Calculated properties

monoclinic ZnB12O14(OH)10 [P2_1/c] was studied in r2SCAN+rVV10, where its formation energy from the elements equals -2.09 eV atom⁻¹.

orthorhombic copper(II) sulfate [Pnma] was studied in optB88-vdW, where its formation energy from the elements equals -1.14 eV atom⁻¹. When CuSO4 (Pnma) is measured, the formation enthalpy is -771.4 kJ/mol (orthorhombic).

Within r2SCAN+D3, cubic vanadium monoxide is found to have a formation energy from the elements of -2.24 eV atom⁻¹. In experiments on it, the formation enthalpy is -431.8 kJ/mol (face-centred cubic, 298 K).

monoclinic lithium azide [C2/m] was studied in HSE, where its formation energy from the elements equals -0.04 eV atom⁻¹. Experimentally, it has a formation enthalpy of 2.6 kcal/mol (298 K).

Within HSE, Sb2O3 [Fd-3m] is found to have a formation energy from the elements of -1.27 eV atom⁻¹. In experiments on Sb2O3 (Fd-3m), the formation enthalpy is -344.3 kcal/mol for Sb4O6 (senarmontite, 298 K).

Within optB86b-vdW, monoclinic CASN [Cc] is found to have a formation energy from the elements of -1.48 eV atom⁻¹.

cubic NbRh3 [Pm-3m] was studied in PET-OMat (a learned potential that was trained on PBE), at its own relaxed structure and not DFT's, where its formation energy from the elements equals -0.51 eV atom⁻¹.

Within vdW-DF2, CaV2O6 [C2/m] is found to have a formation energy from the elements of -2.94 eV atom⁻¹. Measurements on it find a formation enthalpy of -2329.3 kJ/mol (single crystal, 298 K).